DFT results

With r2SCAN+rVV10, we obtain for SnCu$_2$Tl$_2$Te$_4$ (space group Ibam, no. 72) (no spin) a crystallographic density D$_x$ of 7.26 g/cm^3, a crystal binding energy relative to isolated atoms of 3.13 eV per atom and a DOS at E$_F$ of 0.23 per eV per atom.
Calculations on CuLiO (space group P4/mmm, no. 123) with r2SCAN+rVV10 yield a modulus of rigidity (G) of 58 GPa and a modulus of elasticity in tension of 144 GPa.
Calculations on PbAu$_2$Ca$_6$ (space group Immm, no. 71) with r2SCAN yield a crystallographic density D$_x$ of 5.06 g/cm^3, an energy above the convex hull of competing phases of 43 meV atom⁻¹, a crystal binding energy relative to isolated atoms of 3.09 eV per atom and a DOS at E$_F$ of 0.47 per eV per atom.
With r2SCAN+rVV10, we obtain for AlNb$_2$C (space group R$\bar{3}$m, no. 166) an enthalpy of formation of -0.49 eV per atom.
Calculations on LuSeF (space group P4/nmm) with r2SCAN yield a calculated VBM–CBM gap of 1.56 eV.
With r2SCAN, we obtain for Re$_2$VTi (space group Fm$\bar{3}$m, no. 225) an enthalpy of formation of -0.45 eV per atom.
With r2SCAN+rVV10, we obtain for NiAs-type manganese telluride a site magnetic moment (max.) of 4.35 μB, a saturation magnetic polarisation J$_s$ of 0.00 T and a ferromagnetic stabilization energy relative to the lowest competing magnetic order of -163 meV per magnetic atom. As measured, MnTe (P63/mmc) has an ordered moment of 5 μB (NiAs type, for Mn).
With r2SCAN+rVV10, we obtain for TaCsSe$_5$ (space group C222$_1$, no. 20) (no spin) an average volume per atom of 39.4 Å³/atom.